First-principles data

Calculations on the elementary step CH₃CH₂OH* → CH₂CH₂OH* + H* on O-covered Mo(110) with 10.7 preadsorbed O atoms per nm² (1.12 nm² surface supercell) with harmonic transition-state theory on optB88-vdW//rev-vdW-DF2 (remark: the same calculation in rev-vdW-DF2 missed its lab check on clean surfaces' barriers; the layer has a lower arrangement that the search missed; the layer rearranges into a higher form than its reference, and a lower one may exist; any barrier to entering the layer is left out) yield a log10 γ (reaction probability per gas-phase collision with the surface, no blocking by the layer, 300 °C) of -3.4.
Calculations on the reaction Ir(EtCp)(cod)* → Ir(cyclo[CCH2CH2CHCHCH2CH2CH])(EtCp)* + H* on Ir(211) precovered with 7.7 NH per nm² (1.82 nm² cell, cod: 1,5-cyclooctadiene) with harmonic transition-state theory on r²SCAN+rVV10//rev-vdW-DF2 (remark: the same calculation in rev-vdW-DF2 missed its lab check on clean surfaces' barriers; any barrier to entering the layer is left out; may be too fast, as any rise to the separated fragments isn't counted) yield a log10 γ (reaction probability per gas-phase collision with the surface, no blocking by the layer, 300 °C) of -0.4.
With harmonic transition-state theory on rev-vdW-DF2, we obtain for the formation of Ru(PF₃)₄* and PF₃* from Ru(PF₃)₅* on the (0001) facet of Ru already carrying 1.9 PF₃* per nm² (1.59 nm² surface supercell) (remark: this method missed its lab check on clean surfaces' barriers; any barrier to entering the layer is left out; the saddle is mainly another motion than the bond's breaking; may be too fast, as any rise to the separated fragments isn't counted; further bonds break past the saddle) a log10 γ (reaction probability per gas-phase collision with the surface, no blocking by the layer, 300 °C) of -4.7.
Calculations on Al(CH₃)₃* dissociation into Al(CH₃)₂* and CH₃* on Cl-precovered Rh(211) (5.6 Cl/nm²) (1.07 nm² surface supercell) with harmonic transition-state theory on optB88-vdW//rev-vdW-DF2 (remark: the same calculation in rev-vdW-DF2 missed its lab check on clean surfaces' barriers; the saddle has no imaginary mode on a rigid slab; the layer rearranges into a higher form than its reference, and a lower one may exist; may be too fast, as any rise to the separated fragments isn't counted) yield a log10 γ (reaction probability per gas-phase collision with the surface, no blocking by the layer, 300 °C) of 0.0.